DFT results

We ran r²SCAN+rVV10 on Gd-doped m-ZrO2 (P21/c), 6.25 cat% Gd, with 1.56% compensating O vacancies (film constrained in plane to the (001) net of the polar phase, biaxially strained by +3%, own lowest-energy orientation, alloy modeled by one Zr30Gd2O63 SQS) and found that its density ρ is 5.827 g/cm3 and its effective frequency of the polar lattice vibrations is 335 cm^-1.
We ran ωB97M-V//ωB97X-D3(BJ) on the gas-phase dissociation WMe4⁺ → WMe3⁺ + CH3 (remark: not checked against measurements; a ground state's spin is unsure) and found that its 0 K dissociation energy is 3.32 eV.
We ran r²SCAN+rVV10 on the reaction HfCp(NMe2)3 → C11H22HfN3* + H* (by C-H scission; HfCp(NMe2)3 = (cyclopentadienyl)tris(dimethylamido)hafnium) at a full inhibitor layer of diethyl sulfide (bound by Et2S → C4H9S* + ½ H2; 2.7 per nm²) on Cu (111), bare (1.48 nm² surface unit cell) (remark: an unconfirmed saddle) and found that its q_Bader of the reacting Cu atom at the transition state is 0.05 e, its q_Bader of the reacting C atom at the transition state is 0.56 e and its q_Bader of the reacting H atom at the transition state is -0.26 e.
When Pca2₁ HfO2 with 37.5% Ce on the cation sites (zero stress, one Hf20Ce12O64 SQS supercell, coherent switching path through the t-phase) is calculated with DFT-r2SCAN (remark: not checked against measurements; the polar phase is strongly distorted), the energy barrier for polarization reversal is 8.5 meV per formula unit, the energy of the polarization-reversed state with respect to the starting state, for a fixed dopant arrangement is -8.6 meV per formula unit and the ferroelectric polarization P_s along c, half of the total reversal 2P_s is 31.1 μC cm⁻².
When acetone adsorbed on amorphous SiO2 with 4.1×10¹⁴ OH/cm² (A = 1.45 nm², P = 10 Pa) is calculated with transition-state theory on rev-vdW-DF2//r²SCAN+rVV10 (remark: not checked against measurements; one patch of a glass that a learned potential made; the slab has a lower form), the log10 θ_eq of the intact molecule at 250 °C, neglecting reactions is -3.1.
We ran r²SCAN on r²SCAN+rVV10 geometries on an O atom (bonded to Ru, and to 3 Rh of the surface) of intact adsorbed RuO4 on bare Rh(111) (coverage 1.01 per nm²) (remark: partly dissociated, with a bond stretched by over 18%; at best metastable, as a reacted form is lower) and found that its atoms-in-molecules (AIM) charge on O in the ground state is -0.83 e, its Bader charge on O in the core-hole state, including the charge of the hole is -0.67 e and its adsorbate's uptake of Bader electrons in response to core ionisation (overstates the charge transfer) is 0.88.
We ran r²SCAN+rVV10//rev-vdW-DF2 on the (001) facet of MoSi2 (space group I4/mmm) (outer planes as cut: Si/Si/Mo/Si at depths of 0.0/1.3/2.6/3.9 Å, axes: 3.2 × 3.2 × 7.9 Å) (remark: not checked against measurements) and found that its surface formation energy (at mid-range chemical potentials) is 3.48 J m⁻².
We ran LDA on r²SCAN+rVV10 geometries on a shorted capacitor of tetragonal (P4mm) PbTiO3 (001) between Rh-ended RhAl(001) electrodes (16 cation planes thick, ending in TiO2 below and PbO above, CsCl-type RhAl strained to fit the film, abrupt single-domain model) (remark: not checked against measurements; the electrode is strained by up to 7.8%; carriers spilled into the film in r2SCAN+rVV10, so barriers and fields reflect a pinned band edge, not the interface) and found that its interface-averaged electron Schottky barrier in the up-polarized state minus that in the down-polarized state is 0.46 eV.
When the reaction [C4H4S]* + Mo(CO)6 → [C4H4S]Mo(CO)5* + CO at a full inhibitor layer of thiophene (bound by thiophene → C4H4S*; 2.7 per nm²) on W (110), bare (A = 1.48 nm², P = 10 Pa) is calculated with transition-state theory on optB88-vdW//r²SCAN+rVV10 (remark: not checked against measurements; other bonds change too; with estimated vibrations), the E_a,des of the gaseous product at 250 °C (Arrhenius) is 2.55 eV and the log10 k in s⁻¹ for the product desorption step at 250 °C is -6.6.
We ran DD-r²SCAN on Ti on Hf's site next to interstitial H in HfZrO4 (space group Pc) (an ordered alloy, in its lowest form at each charge) (remark: not checked against measurements) and found that its minimum principal component of the elastic dipole tensor, charge state +1, Fermi level at the valence band maximum (positive for expansion) is -8.9 eV, its elastic dipole P_mid (intermediate eigenvalue, positive for outward expansion of the crystal), charge +1, E_F = VBM is -5.0 eV and its largest principal value of the elastic dipole tensor in charge state +1 with the Fermi level at the VBM (positive for lattice expansion) is -2.0 eV.
We ran DFT-r2SCAN on C-site N paired with an interstitial O atom in 4H-SiC (4H polytype, charge +1, Cs symmetry, local vibrational mode: the 2nd highest of 2, in a phonon gap) and found that its fraction of the mode's kinetic energy localized on the defect's N atom is 0.39, its mode kinetic energy fraction on the larger contributor of 2 nearby C atoms is 0.15, its squared amplitude of the normalized mass-weighted eigenvector on a nearby C atom (smaller value of 2 such atoms) is 0.10, its fraction of the mode's kinetic energy on a Si atom 1.82 Å from the defect's N atom (larger fraction of 2 such atoms) is 0.07, its fraction of the mode's kinetic energy on a Si atom 1.82 Å from the defect's N atom (smaller fraction of 2 such atoms) is 0.07 and its polar angle θ of the displacement relative to c (defect N) is 87 deg.
When amorphous indium gallium zinc oxide (In:Ga:Zn = 1:3:6 in atomic ratio) with interstitial hydrogen (154-atom cell, configuration 3) is calculated with DD-PBE0 (remark: a learned potential made the glass; not checked against measurements), the thermodynamic transition level (+1/-1) below E_C (most favorable site per charge state, only hydride configurations at q = -1) is -0.10 eV and the thermodynamic (+1/-1) level measured downwards from the conduction band minimum, with the site optimized separately for each charge state is -0.10 eV.